| compound | space group | system | theory | remark | result |
|---|---|---|---|---|---|
| Sr3Al2O6 | R-3c | - | r²SCAN | - | single-crystal elastic constant C33 98.40 GPa; single-crystal elastic constant C44 11.63 GPa; VRH Poisson's ratio 0.365; isotropic aggregate V_P 5.054 km/s; v_t (polycrystal) 2.332 km/s; Θ_D (elastic) 315.0 K |
| Au5Pd | P4/mmm | - | r²SCAN+rVV10 | - | V/N 16.8 Å³ per atom |
| Sc2VPO8 | I-4m2 | at 6 GPa | PBEsol+U | - | directionally averaged hole effective mass (harmonic mean) 4.856 m₀ |
| RbFeO6I | P312 | at a pressure of 20 GPa | GGA-PBEsol | doubtful: it relaxed to a cell whose proportions differ from the given one's by over 8% | electron effective mass m* 3.22 m₀ |
| Zr2VS4Se2 | P3m1 | at a pressure of 6 GPa | optPBE-vdW | - | density of electronic states g(E) within roughly 0.2 eV on either side of the Fermi level 0.391 states/eV per atom; spin polarization P close to the Fermi level -28.67 %; largest atomic spin magnetic moment 0.807 μB |
| AgI3 | R-3m | at a pressure of 6 GPa | HSE | - | calculated E_g^dir 0.401 eV |
| Pd2B | Pnnm | uniaxial strain ε = -2.4% along [010] | PET-OMat-S (machine-learned potential) | - | strain energy 2.009 meV per atom; axial stress under uniaxial loading (tensile positive) -2.011 GPa |
| Rh7Cd | Fm-3m | - | r²SCAN | - | bulk elastic modulus 245 GPa |
| C6Cl2N4S2 | P21/c | at a pressure of 4 GPa | LDA | - | calculated band-gap energy 0.87 eV |
| Ba2SrRuS6 | I4/m | at a pressure of 4.5 GPa | HSE | - | net spin moment 0.00 μB per atom |
| Zn3SeTe2 | C2/c | - | GGA-PBEsol | - | density of electronic states g(E) within roughly 0.4 eV on either side of the Fermi level 0.371 states/eV per atom |
| LaNi4Co | Cmmm | - | BLYP | - | net spin moment 0.42 μB per atom |